We ran rVV10 on trigonal Sn₂As₂Te₅ (#164) ((0001) plane strained biaxially by +2%, remaining dimensions unchanged) (remark: without LO-TO splitting) and found that its top optical phonon is 156 cm⁻¹.